Q: What does MACE-MPA-0 (machine-learned potential) give for Pb3HgTaP4 (P-43m) (at 8 GPa)?
A: The atomic volume is 25.3 Å³/atom.